DFT results

| Formula | Space group | Method | Remark | Result |
|---|---|---|---|---|
| Mo2FeCoIrPt3 | P4mm | r2SCAN | the magnetic order is undecided | max. atomic moment 3.25 μB; Js 0.00 T; Fermi-level spin polarization magnitude 0.00 %; E(lowest non-FM order) − E(FM) -10 meV per magnetic atom |
| NH4CrI3 | Cc, No. 9 | r²SCAN+rVV10 | - | max. atomic moment 3.67 μB; Js 0.00 T; E(lowest non-FM order) − E(FM) -11 meV per magnetic atom |
| Ti2Ta3Nb4WS16 | P-6m2, No. 187 | r²SCAN+rVV10 | the magnetic order is undecided | max. atomic moment 0.66 μB; Js 0.04 T; Fermi-level spin polarization magnitude 53 %; E(lowest non-FM order) − E(FM) 2.4 meV per magnetic atom |
| La-Sn compound La3Sn | Pm-3m, No. 221 | r2SCAN | the magnetic order is undecided | max. atomic moment 0.18 μB; Js 0.07 T; Fermi-level spin polarization magnitude 8 %; E(lowest non-FM order) − E(FM) 2 meV per magnetic atom |